Q: What does PBE+D3(BJ) give for a neutral Se interstitial in Mo4S6SeTe in P3m1 (36-atom cell)?
A: The largest displacement of a host atom is 1.487 Å.

Task: estimate the DFT-r2SCAN result for the (110) surface of RuCoPtNi in P4mm (3.7 Å film).
Answer: mean density of states in a window of roughly ±0.2 eV centred on E_F 1.238 states/eV per atom, spin polarisation in the vicinity of the Fermi level -13.31 % and maximum spin magnetic moment on a single atom 2.101 μB

Task: estimate the DFT-PBE result for the (0 1 0) surface plane of tantalum oxide (Ta₂O₅) in Cmmm (d_slab = 13.0 Å).
Answer: E_vac − E_CBM 4.62 eV
Experimentally, Ta2O5 (phase not stated) has an electron affinity of 3.3 eV.

Q: What does DFT-PBEsol give for Ba substituting for Sr in Sr2TiFeO6 in Fm-3m (1 in 8) (remark: doubtful)?
A: The substitution energy is 0.44 eV.

Task: estimate the DFT-PBEsol result for a GeIrPtSi(0 1 0) slab in P2₁/m (d_slab = 5.4 Å).
Answer: workfunction 4.79 eV

Task: estimate the AM05 result for a CHf₆N₅(1 0 0) slab in C2/m (d_slab = 6.8 Å).
Answer: mean density of states in a window of roughly ±0.2 eV centred on E_F 0.263 states/eV per atom

Q: What does PBE+D3(BJ) give for a sheet of MoSeTe in Pmn2₁ (layer count 1)?
A: The workfunction is 4.32 eV.

Task: estimate the DFT-PBEsol result for Li_Mg in hcp Mg in P6₃/mmc (substitution level 1/36).
Answer: average of the 12 shortest interatomic distances from the doping site 3.152 Å and lattice volume change on a per-atom basis -0.454 %